First-principles data

We ran HSE on Ti on Zr's site next to a vacancy of O in monoclinic ZrO2 (P21/c) (charge -1, spin 1/2, on the O site with 3 Zr at a mean 2.09 Å, about C1 symmetry, nucleus: Zr with 6 O at 2.04 to 2.29 Å, 3.85 Å from the atom with the most spin) (remark: hardly checked against measurements for such a metal; the isotropic part is numerically unsure by about 3 MHz; the isotropic part lacks core polarization) and found that its isotropic hyperfine parameter a for zirconium-91 is 32.3 MHz.